HCOOH* dissociation to CHOH* and O* on the Rh(211) surface at a Cp precoverage of 1.7 nm⁻², surface cell area 1.78 nm² by r²SCAN+rVV10//rev-vdW-DF2 (remark: the same calculation in rev-vdW-DF2 missed its lab check on clean surfaces' barriers; the barrier may be too high, as the path starts above the reactants' lowest state; the search may have missed a lower arrangement of the layer; the slab's lower magnetic state isn't used; the clean surface's cell may differ in width) → TS energy shift, covered minus clean surface, gas-referenced 0.14 eV
Ge, substitutional technetium atom ($\mathrm{Tc_{Ge}}$), lowest-energy configuration for each charge state by DD-r²SCAN → transition level ε(0/−1) measured from the VBM 0.05 eV, shift per unit pressure of the (0/-1) defect level measured from the valence band edge, E$_T$ − E$_V$ -6 meV/GPa, d[E$_C$ − ε(0/-1)]/dP 54 meV/GPa
F-terminated α-Al$_2$O$_3$(0001) (10.2 F/nm²), reaction Al(CH3CN)2* + 3 F* → Al vacancy + AlF3(CH3CN)2(g) at a top Al atom (originally bonded to 3 F and 3 O), rebuilt surface geometry, in-plane cell area 1.37 nm² by ωB97M-V//r²SCAN+rVV10 (remark: not checked against measurements; a state may be metastable; the surface has many rebuilt forms, and lower ones may exist) → etch product desorption energy 5.80 eV
clean Si(111)-2×2 with adatoms, reaction Si2Cl6(g) → SiCl3* + SiCl3* (dissociative adsorption; SiCl3 goes to the Si rest atom and SiCl3 to the Si adatom) at an adatom and the nearest rest atom (bare Si and bare Si), 1.54 nm² cell by rev-vdW-DF2//r²SCAN+rVV10 (remark: not checked against measurements) → reaction energy relative to the separated reactants -2.37 eV
Ga1 In1 O4 Zn1, O recoil, layered, ordered Ga/Zn sites, lattice constants b < a < c, 1 Ga + 3 In neighbours, 182 atoms, T = 0 K, PKA direction [1 -0.25 -0.31], 65° from the nearest bond direction, impact parameter 0.7 Å on the O atom 4.5 Å along the path, single run with E$_{PKA}$ = 13.1 eV by r²SCAN molecular dynamics (remark: may be off, as a trajectory didn't conserve energy well; may depend on the k-points and the cell's size) → excess potential energy over the defect-free crystal at t = 28.23 fs 9.21 eV, excess potential energy over the defect-free crystal at t = 42.92 fs 9.69 eV, excess potential energy over the defect-free crystal at t = 63.68 fs 9.30 eV, excess potential energy over the defect-free crystal at t = 92.76 fs 9.98 eV, excess potential energy over the defect-free crystal at t = 139.69 fs 9.60 eV, excess potential energy over the defect-free crystal at t = 207.63 fs 8.80 eV
bare bixbyite Y2O3(111), reaction Y(OCH3)2* + CH3OH(g) → Y(OCH3)3* + H* (on O) at a top Y atom (originally bonded to 5 O), 1.94 nm² cell by HSE06-D3(BJ)//r²SCAN+rVV10 (remark: not checked against measurements) → reaction energy of the ligand uptake step -1.97 eV
gaseous La(C9H15O2)3(phen) (C9H15O2 has SMILES CC(C)C(=O)C=C([O-])C(C)C), from the crystal, s.g. P21/c, 4 f.u./primitive cell, hypothetical packing copied from the Dy compound by rev-vdW-DF2 → magnitude of the molecular dipole 6.51 D, mean distance between bonded lanthanum and oxygen atoms 2.452 Å, mean distance between bonded lanthanum and nitrogen atoms 2.748 Å
reaction Ta(cyclo[CCHCHCHCH])(CO)4* → Ta(CO)4* + cyclo[CCHCHCHCH]* on N-terminated ε-TaN(10-11) by rev-vdW-DF2 (remark: this method puts whole depositions too far uphill; an adsorbate's ring lies on the surface, and has nearly left its metal) → reaction energy with each species adsorbed separately -1.35 eV
Ga1 N1, gallium-site indium adjacent to gallium-site lithium ($\mathrm{In_{Ga}}$–$\mathrm{Li_{Ga}}$), charge 0, spin 1, about C1 symmetry, nucleus: In with 4 N at 2.09 to 2.12 Å, part of the defect, 3.81 Å from the atom with the most spin by r²SCAN on HSE06 geometries → e²Qq/h of ¹¹⁵In -70.1 MHz, Voronoi atomic spin population ρ 0.002 electrons
an O vacancy near the interface of SiO2 on Si(111), 4.5 Å into the amorphous SiO2 from interface 1, at a site bonded to 2 Si by HSE06 (remark: one site in one model) → total spin moment in charge state +2 0.00 Bohr magnetons, minimum silicon–silicon separation across the vacancy in the +2 charge state 4.41 Å
Mg1 O2 Zn1 (#26), magnesium-site tantalum ($\mathrm{Ta_{Mg}}$), ordered phase of the alloy by r²SCAN with HSE06 band edges (remark: a further charge may be stable) → highest thermodynamically stable charge state 3 e, minimum stable charge state 2 e
amorphous indium gallium oxide with an atomic In:Ga ratio of 3:1, In atom (bonded to 6 O and 1 H; to 6 O without the defect; 2.37 Å from the defect) at interstitial H (charge -1; as H on metal; nearest metals Ga at 1.6 Å, In at 2.4 Å, In at 3.1 Å, In at 3.3 Å and Ga at 3.6 Å) by HSE06 on r²SCAN geometries (remark: such values missed their lab check, which had only other elements; a learned potential made the glass; usually not the lowest form at this charge; includes a lasting rearrangement of the glass) → C_Q(¹¹⁵In) -297 MHz
TaI$_5$* dissociation into TaI$_4$* and I* on Al-terminated Al$_3$Ta(110) with 17.2 preadsorbed H atoms per nm², surface cell area 1.4 nm² by harmonic transition-state theory on optB88-vdW//rev-vdW-DF2 (remark: the same calculation in rev-vdW-DF2 missed its lab check on clean surfaces' barriers; the surface itself rearranges; it may split as it lands; the search may have missed a lower arrangement of the layer; may include a further rebuilding of the surface; may be too fast, as any rise to the separated fragments isn't counted) → log10(k$_f$/s⁻¹) at 200 °C 11.8, log10(k$_f$/s⁻¹) at 300 °C 11.9, log10(k$_f$/s⁻¹) at 400 °C 11.9
MgO (Fm-3m), Li on Mg's site next to Ti on Mg's site, charge 0, spin 1/2, about Cs symmetry, nucleus: Mg with 6 O at 2.07 to 2.13 Å, 2.96 Å from the atom with the most spin, mean of 2 alike by r²SCAN on HSE06 geometries → C$_Q$(²⁵Mg) -1.29 MHz, Voronoi atomic spin population ρ 0.003 electrons
RhAl(110)/Pca2_1-ZrO$_2$(001)/RhAl(110) heterostructure under short-circuit boundary conditions, single-domain film of 8 cation layers, sharp interfaces, RhAl (CsCl structure) strained to the film lattice, P relative to cubic fluorite by LDA on r²SCAN+rVV10 geometries (remark: the same calculation in r2SCAN+rVV10 missed its lab check; includes any change in the interface's bonding) → ΔΦ$_B$ for electrons (P away from electrode − P toward electrode) -0.49 eV
orthorhombic Hf$_{0.5}$Zr$_{0.5}$O$_2$ sandwiched between two TiN(111) electrodes, added O atom (bonded to 6 Ti at 2.13 to 2.25 Å; 1.2 Å into the electrode from the electrode's outer plane that the polarization points towards) at O on N's site (1.2 Å into the electrode from the electrode's outer plane that the polarization points towards) in a stack by PBEsol ΔSCF on r²SCAN geometries (remark: atoms' shifts narrowly missed their lab check; one small model of the interface; the stack's own moments are left out) → O 1s XPS peak position in binding energy (E$_F$ = 0, calibrated to one measured peak) 531.87 eV
pristine (010) facet of Pnma NiSi (smallest lattice constant b), surface Ni atom (bonded to 4 Si, and to 2 C of the adsorbate; 0.1 Å above the adsorbate-free surface's top heavy atom) beside intact adsorbed RuCp2, at a coverage of 0.89/nm² by PBEsol ΔSCF on r²SCAN+rVV10 geometries (remark: its lab check passed, but had no case like this; the thin slab distorts; the surface is metastable, as it has a lower form; partly dissociated, with a bond stretched by over 18%) → Ni 2p3/2 core-level shift with respect to the substrate line -0.70 eV
α-cristobalite SiO2(101) with 4.9 single silanols per nm², reaction Si-O-H* + LaCp3 → Si-O-La(C5H5)2* + CpH (next cycle's ligand exchange; following O-H* + SiCl4 → O-SiCl3* + HCl and then O-SiCl3* + H2O → O-SiCl2(OH)* + HCl and then O-SiCl2(OH)* + H2O → O-SiCl(OH)2* + HCl and then O-SiCl(OH)2* + H2O → O-Si(OH)3* + HCl; the grafted Si is bonded to one O of the surface), 1.63 nm² cell by rev-vdW-DF2//r²SCAN+rVV10 (remark: not checked against measurements) → adsorption energy E$_{ads}$ of the reactant (negative = exothermic) -1.29 eV, E(separated products) − E(separated reactants) -0.37 eV, net energy change from isolated reactants to isolated products at the most favorable site examined -0.86 eV, energy of reaction with all products still adsorbed, relative to the isolated reactants -1.10 eV, energy required to desorb the gaseous product 0.72 eV
the reaction Cu(hfac)2(g) + N2H4(g) → Cu(s) + 2 Hhfac(g) + NHNH(g), Hhfac: hexafluoroacetylacetone (enol), hfac: hexafluoroacetylacetonate by rev-vdW-DF2 (remark: this method missed its lab check, putting depositions too far uphill) → electronic contribution to the reaction energy 0.30 eV, Gibbs free energy of reaction at 200 °C and 1 bar partial pressure of each gas -0.73 eV, Gibbs free energy of reaction at 300 °C and 1 bar partial pressure of each gas -0.92 eV, Gibbs free energy of reaction at 400 °C and 1 bar partial pressure of each gas -1.10 eV
β-Si$_3$N$_4$(0001) with surface densities of 6.0 nm⁻² for NH$_2$ and 6.0 nm⁻² for NH, band of the rock of NH2 bonded to Hf and Si (mixed with the twist of NH2 bonded to Hf and Si; one mode per cell) at the reacting site after the step N-H* + HfCl4 → N-HfCl3* + HCl, cell area 1.5 nm² by PBEsol (remark: not checked against measurements; the product may have lower forms) → infrared intensity I$_⊥$ (per cell, field perpendicular to the surface plane) 0.3 km/mol
interstitial O in non-crystalline Ga-Zn oxide of metal ratio Ga:Zn = 1:1, site that relaxes to a peroxide ion in charge state 0, with one O bonded to two Ga at 1.92 and 1.93 Å and the second O to two Zn at 2.04 and 2.13 Å by HSE06 (remark: a learned potential made the glass; not checked against measurements, and a related check on crystals missed; the RPA puts such levels lower in energy; one site in one model; may include the glass's own relaxation; includes a lasting rearrangement of the glass) → transition level ε(0/−2) measured down from the CBM 1.52 eV
inverse spinel Zn$_2$SnO$_4$ (#91), zinc-site molybdenum ($\mathrm{Mo_{Zn}}$), substitutional site 4a, coordination number 6 with O ligands, mean bond length at the site 2.13 Å by DD-RSH-CAM (remark: a lower state may be missing) → luminescence band width at 300 K for capture of an electron by the defect with charge +3 0.74 eV
CH$_3$OH* → CH$_3$O* + H* on Ru(0001) with 1.3 2,4-dimethylpentadienyl ligands per nm² preadsorbed, 1.59 nm² cell, dmpd: 2,4-dimethylpentadienyl by RPBE//rev-vdW-DF2 → forward barrier E$_a$,fwd, referenced to the adsorbed reactant 0.64 eV, reverse activation barrier from the separately adsorbed products 1.06 eV
reaction Mo(CH2CHCH2)Cp(CO)2* + H* → MoCp(CO)2* + CH3CHCH2* on Mo(321) precovered with 10.8 H per nm², surface cell area 1.67 nm² by rev-vdW-DF2 (remark: this method missed its lab check on clean surfaces' barriers; the clean surface's value is doubtful; the barrier may be too low, as DFT didn't follow the whole path; the clean surface was searched harder than the layer; the clean surface's cell may differ in width; it binds differently on the clean surface) → TS energy shift, covered minus clean surface, gas-referenced 2.51 eV
In-Ga-Zn oxide (amorphous, 1:3:2 metal atomic ratio), Ga atom (bonded to 4 O at 1.83 to 1.94 Å), pristine structure from quench run 6 by r²SCAN with semicore states (remark: such values missed their lab check; a learned potential made the glass) → ⁷¹Ga C_Q 23.5 MHz
gaseous CoBr2, name: cobalt dibromide by binary-encounter-Bethe (BEB) theory on G0W0 levels//ωB97X-D3(BJ) (remark: not checked against measurements) → Maxwell-averaged electron ionisation rate coefficient ⟨σv⟩ at T$_e$ = 2 eV 3.1e-16 m³/s, Maxwell-averaged electron ionisation rate coefficient ⟨σv⟩ at T$_e$ = 3 eV 2.7e-15 m³/s, Maxwell-averaged electron ionisation rate coefficient ⟨σv⟩ at T$_e$ = 5 eV 1.8e-14 m³/s, Maxwell-averaged electron ionisation rate coefficient ⟨σv⟩ at T$_e$ = 10 eV 8.7e-14 m³/s
gaseous Mn(CO), name: carbonylmanganese by binary-encounter-Bethe (BEB) theory on G0W0 levels//ωB97X-D3(BJ) (remark: not checked against measurements) → electron-impact total ionization cross section (TICS) at 8 eV 0.281 Å², electron-impact total ionization cross section (TICS) at 10 eV 1.17 Å², electron-impact total ionization cross section (TICS) at 12 eV 1.94 Å², electron-impact total ionization cross section (TICS) at 15 eV 2.86 Å², electron-impact total ionization cross section (TICS) at 20 eV 4.28 Å², electron-impact total ionization cross section (TICS) at 30 eV 6.08 Å²
hydroxylated m-HfO$_2$($\bar{1}$11) with 2.3 terminal and 2.3 bridging OH groups per nm², loss peak (mostly the O-H stretch of hydrogen-bonded OH bonded to two Hf) in the infrared difference spectrum (after less before, reacting groups only, field normal to the surface, 20 cm-1 line width) of the step O-H* + TiCl4 → O-TiCl3* + HCl, cell area 1.3 nm² by r²SCAN+rVV10 (remark: not checked against measurements; the product may have lower forms) → magnitude of the negative IR difference peak per cell, as the intensity of one line of equal height 110 km/mol
capture of a free electron by vapor-phase YCl$_2$(NiPr$_2$) with dissociation to YCl$_2$⁻ + NiPr$_2$ by B2GP-PLYP-D3(BJ)//ωB97X-D3(BJ) (remark: not checked against measurements) → thermochemical reaction threshold ΔE(0 K) 2.46 eV
a single Ir adatom on graphene under 1.5% of biaxial tension by PBEsol (remark: the same calculation in r2SCAN+rVV10 missed its lab check on metal adatoms) → adsorption energy relative to the free atom (negative = bound) -2.071 eV
Si2 Zr1 (#63), unsupported 1.91-nm-thick nanosheet with (110) faces, made, 32 atomic planes thick, silicon outermost on each side, initially 0.37 Å from the silicon plane beneath by RPBE on rescaled r²SCAN geometries (remark: not checked against measurements) → E − E$_{bulk}$ per atom (0 K, μ of excess atoms set to that of diamond-cubic Si) 0.159 eV/atom, 0 K surface excess energy per nominal area with a diamond-cubic silicon reservoir for off-stoichiometric atoms 1.43 J/m²
N1 V1 (#225), [111] tensile deformation with full transverse and shear relaxation by RPBE (remark: not checked against measurements; in r2SCAN the structure is unstable, or nearly so, even before it's strained; another distortion may set in much earlier; earlier instabilities weren't tested) → engineering strain at the peak of the tensile stress–strain curve 50 %